First-principles data

According to r2SCAN+rVV10, a Cl atom (bonded to Al; accepting 2 H bonds from N) of intact adsorbed AlMe2Cl on TiN(111), with a full layer of NH in the places of the next N (coverage 1.08 per nm²) (remark: an idealized termination; a bond of the surface opens) has a length of the Cl–Al bond of 2.25 angstrom, a shortest H···acceptor distance among hydrogen bonds accepted from N of 2.21 angstrom and a height relative to the topmost heavy atom of the surface before adsorption of 2.8 angstrom.

At the r2SCAN+rVV10 level, a Cl atom (bonded to Al of the surface) of reacted SiMe3Cl (split into C3H9Si (on O) and Cl (on Al)) on bare amorphous Al2O3 (coverage 0.90 per nm²) (remark: one small patch, and a learned potential made the glass; other products may be lower) shows a Cl–Al bond length to the surface of 2.14 angstrom and a height relative to the topmost heavy atom of the surface before adsorption of 1.7 angstrom.

At the r2SCAN+rVV10 level, a Cl atom (bonded to Al of the surface) of the adsorbed product of the step AlCl3 → AlCl2* + Cl* on clean Al(111) (surface coverage 0.91 nm⁻²) (remark: the product may have lower forms) shows a Cl–Al bond length to the surface of 2.19 angstrom and a height relative to the topmost heavy atom of the surface before adsorption of 2.5 angstrom.

At the r2SCAN+rVV10 level, a Cl atom (bonded to Al; one of 3 alike) of intact adsorbed AlCl3 on Si0.5Ge0.5(100), with OH on each dimer's Si and H on its Ge, on alternate sides of the row (coverage 0.82 per nm²) (remark: one random arrangement of the alloy) shows a length of the Cl–Al bond of 2.12 angstrom and a height relative to the topmost heavy atom of the surface before adsorption of 1.5 angstrom.